First-principles data

Formula; Symmetry; System; Functional; Remark; Result
PdNiGe; #129; (100) slab, film thickness 5.4 Å; GGA-PBE; -; electronic density of states near the Fermi level (within about 0.2 eV) 0.504 states/eV per atom
CoNiSi2; #4; (001) slab, film thickness 4.5 Å; GGA-PBE; -; work function Φ 4.73 eV
In2Al2S5O; #5; (100) slab, film thickness 13.6 Å; GGA-PBE; -; ionization potential 5.76 eV
NaScNCl; R3m; neutral Sc-on-Na antisite, 52-atom cell, from the pure elements; AM05; doubtful: it includes the strain energy of another functional's geometry; defect formation enthalpy ΔHf 0.34 eV
ordered Sn0.5Ge0.5C; -; two-dimensional crystal; GGA-PBEsol; -; ionization potential 4.75 eV
NbMo; Cmmm; -; SevenNet-0 (machine-learned potential); -; V/N 17.0 Å³ per atom
AgInGe2O6; #148; -; GGA-PBEsol; -; "cell parameter a 5.180 Å; lattice constant c 17.66 Å; calculated density 5.633 g/cm3; mean nearest-neighbour (NN) spacing 2.000 Å; minimum interatomic distance 1.917 Å"
TiCuAl; #156; zinc on the copper site, doped with 11.1% zinc; r2SCAN+rVV10; -; theoretical HOMO-LUMO energy gap ΔEHL 0.000 eV